## In2Te5 in I4/m
DFT (PBEsol) results
E_form: -0.19 eV/atom
observed: In2Te5 (phase not stated): formation enthalpy = -175.3 kJ/mol (298.15 K)

## CsLuTi2O6 in P4/mmm, tetragonal
MACE-MPA-0 (machine-learned potential) results
E_form: -2.95 eV/atom

## CdNi2O4 in Fd-3m, cubic, FM
r2SCAN meta-GGA results
E_form: -1.10 eV/atom

## NiMn in R-3m, rhombohedral
DFT-LDA results
E_form: 0.05 eV/atom